DFT results

IrPtZn4Ge2 (space group P-6m2) by DFT (r2SCAN) → volume 15.6 Å³/atom
MnZrO3 (space group P63cm) by r²SCAN+U → other spins edge below the valence band top 0.14 eV, other spins edge above the conduction band bottom 0.05 eV
Mg6In5Sn (space group Immm) by DFT (r2SCAN) → elastic constant (C44) 14.4 GPa, elastic constant (C55) 20.8 GPa, elastic constant (C66) 14.1 GPa
Ba2MnPoO6 (space group Fm-3m) by r²SCAN+U → net magnetic moment 0.00 μB/atom
NaTl3Mo2O8 (space group P-3m1) by hybrid DFT (HSE06) → calculated band gap 4.41 eV
C9H13NO3 (space group P21) by r²SCAN+rVV10 → mean Bader charge (C) 0.23 e, mean Bader charge (H) 0.22 e, mean Bader charge (O) -1.24 e, mean Bader charge (N) -1.17 e
Ba2Sn2Sb2As (space group C2/m) by r²SCAN+rVV10 → reflectance (450 nm) 50 %, reflectance (550 nm) 42 %, reflectance (633 nm) 39 %, reflectance (650 nm) 40 %
LaNi2GeP (space group I4mm) by DFT (r2SCAN) → elastic constant (C11) 233 GPa, elastic constant (C12) 67.5 GPa, elastic constant (C13) 82.9 GPa, elastic constant (C33) 145 GPa, elastic constant (C44) 80.6 GPa, elastic constant (C66) 56.7 GPa